{"formula": "electron-impact cracking of BF(OH)2 gas to BF(OH)⁺ + OH + 2e⁻", "xc": "PBE0-D3(BJ)//ωB97X-D3(BJ)", "remark": "not checked against measurements", "thermodynamic threshold energy at 0 K [eV]": 13.88}
{"formula": "perovskite SrSnO3", "case": "(111) film at -2% biaxial strain, space group P21/c, pseudocubic axes a ≤ b ≤ c", "xc": "r²SCAN+rVV10", "remark": "this method missed its lab check; r2SCAN+rVV10 missed a lab check of how strain shifts anatase's soft mode", "soft-mode frequency along the a axis [cm⁻¹]": 151, "frequency of the soft mode polarized along b [cm⁻¹]": 249, "frequency of the soft mode polarized along c [cm⁻¹]": 249, "relative contribution of the soft mode to the lattice dielectric constant along a": 0.13, "relative weight of the soft mode in the phonon part of the permittivity (E ∥ b)": 0.10, "ratio of the soft-mode dielectric strength to the ionic permittivity along c": 0.10}
{"formula": "Pt", "sg": "Fm-3m", "case": "free-standing 0.93 nm diameter [111] nanowire, 31 atoms per repeat, 300 K, current along the wire", "xc": "r²SCAN on rescaled PBEsol geometries", "remark": "not checked against measurements", "conductance in the ballistic limit [G₀]": 9.13, "Sharvin conductance per unit cross section G_Sh/A [×10¹⁵ S/m²]": 1.02, "Sharvin conductance per unit area relative to the bulk value": 0.507, "electrical conductivity normalized to the bulk value for the same constant relaxation time": 0.185}
{"formula": "non-crystalline In–Ga–Zn oxide with [In]:[Ga]:[Zn] = 3:1:2", "case": "In atom (with a share of the trapped electrons; neighbours O at 2.10, 2.13 and 2.27 Å; nearest metal In at 2.98 Å; 2.0 Å from the defect) at an O vacancy holding one H (charge -1; as H on metal; the missing O was bonded to 4 In; nearest metals In at 1.9 Å, In at 2.0 Å, In at 2.3 Å, In at 2.3 Å and Ga at 3.5 Å)", "xc": "r²SCAN ΔSCF", "remark": "not checked against measurements; a learned potential made the glass; metals trap two of the electrons, and in HSE06 such forms are almost never as stable as charge +1; without the cell's charged background, about 0.2 eV higher per unit of positive charge", "In 3d core-level shift (CLS) from the mean In binding energy in the pristine film [eV]": -0.20}
{"formula": "Si2H6* + F* -> SiH3SiH2* + HF* step on the Si-terminated TaSi2(10-12) slab", "xc": "harmonic transition-state theory on RPBE//rev-vdW-DF2", "remark": "a lower path, on which other bonds change too, may exist; a much lower path may exist", "log10 of the reverse rate coefficient in s⁻¹ per surface site at 300 °C, for unit coverages of the reacting species": 1.1}
{"formula": "SiO2 on the {0001} faces of 4H-SiC (structural model 3)", "case": "Si atom (bonded to 1 F at 1.60 Å and 3 C at 1.87 to 1.89 Å; bonded to the added F; 0.7 Å into the 4H-SiC from the interface at the Si face (0001) of 4H-SiC) at a Si dangling bond (backed by three C) with added F (charge 0; 0.1 Å into the amorphous SiO2 from the interface at the Si face (0001) of 4H-SiC) in a stack", "xc": "HSE06", "remark": "one small model of the interface", "ground-state IAO charge of Si [e]": 1.34}
{"formula": "interstitial H near the interface of ZrO2/SiO2 on Si(001)", "case": "1.7 Å into the amorphous SiO2 from interface 1, the upper (001) face of Si against SiO2, bonded to 1 O at charge +1, bonded to 1 Si at charge -1, Fermi level at the VBM of Si, against H2 molecules", "xc": "HSE06", "remark": "one site in one model; probably a metastable form; not checked against measurements", "formation energy of the +1 charge state [eV]": 0.69, "formation energy of the 0 charge state [eV]": 2.42}
{"formula": "substrate-free ZrO2 film with a thickness of 6 cation layers, cut parallel to the (100) plane of the polar Pca21 crystal", "case": "polar c axis, optimized in-plane lattice constants, as-cut surface areas used, unpassivated", "xc": "r²SCAN+rVV10", "remark": "not checked against measurements; the film left that phase as it relaxed, and what it became depends on the search", "⟨d_bond⟩ in cation layer 1 from the surface (both faces averaged) [Å]": 2.074, "⟨d_bond⟩ in cation layer 2 from the surface (both faces averaged) [Å]": 2.126, "⟨d_bond⟩ in cation layer 3 from the surface (both faces averaged) [Å]": 2.139}
{"formula": "clean W(110)", "case": "reaction HfCp(NMe2)3 → C11H22HfN3* + H* (by C-H scission; HfCp(NMe2)3 = (cyclopentadienyl)tris(dimethylamido)hafnium) at a full inhibitor layer of benzenethiol (bound by PhSH → C6H5* + S* + ½ H2; 2.0 per nm²), lateral cell area 1.48 nm², under 10 Pa of gas", "xc": "transition-state theory on optB88-vdW//r²SCAN+rVV10", "remark": "not checked against measurements; with estimated vibrations", "Arrhenius activation energy at 250 °C, relative to the adsorbed state [eV]": 0.64, "log10 k_fwd (k_fwd in s⁻¹, adsorbed reactant) at 250 °C": 2.0, "log10 of the reactive uptake coefficient at 250 °C": -7.0}
{"formula": "amorphous Al2O3 with 7.2 OH/nm²", "case": "reaction O-H* + MoO2Cl2 → O-MoO2Cl* + HCl at a full inhibitor layer of dichlorodimethylsilane (bound by SiMe2Cl2 + H* → SiC2H6Cl* + HCl; 3.6 per nm²), lateral cell area 1.11 nm², under 10 Pa of gas", "xc": "transition-state theory on optB88-vdW//r²SCAN+rVV10", "remark": "not checked against measurements; one patch of a glass that a learned potential made; the slab has a lower form; with estimated vibrations", "log10 k_fwd (k_fwd in s⁻¹, adsorbed reactant) at 400 °C": -6.9}
{"formula": "metathesis reaction Rh(CH2CHCH2)(CO)2 + Zn(C2H5)2 → Rh(C2H5)(CO)2 + Zn(CH2CHCH2)(C2H5) in the gas phase", "xc": "collision-limit rate theory on CCSD(T)//ωB97X-D3(BJ)", "remark": "not checked against measurements; no saddle was found, and the real rate may be far lower; one step's saddle wasn't found in DFT", "upper-bound log₁₀[k_∞(100 °C)/(cm³ molec⁻¹ s⁻¹)]": -22.1, "upper-bound log₁₀[k_∞(200 °C)/(cm³ molec⁻¹ s⁻¹)]": -19.2, "upper-bound log₁₀[k_∞(300 °C)/(cm³ molec⁻¹ s⁻¹)]": -17.4, "upper-bound log₁₀[k_∞(400 °C)/(cm³ molec⁻¹ s⁻¹)]": -16.1}
{"formula": "RuAl (ruthenium aluminide)", "sg": "Pm-3m", "case": "compressive loading in the [110] direction, uniaxial stress state", "xc": "r²SCAN", "remark": "run without spin, though a magnetic state lies lower at the highest stress; past the first instability in r2SCAN", "interatomic distance of the Ru-Ru neighbours stretched most by the load at 12% strain in compression [Å]": 3.194, "interatomic distance of the Ru-Ru neighbours stretched most by the load at 14% strain in compression [Å]": 3.252, "interatomic distance of the Ru-Ru neighbours stretched most by the load at 15% strain in compression [Å]": 3.284, "interatomic distance of the Ru-Ru neighbours stretched most by the load at 16% strain in compression [Å]": 3.321}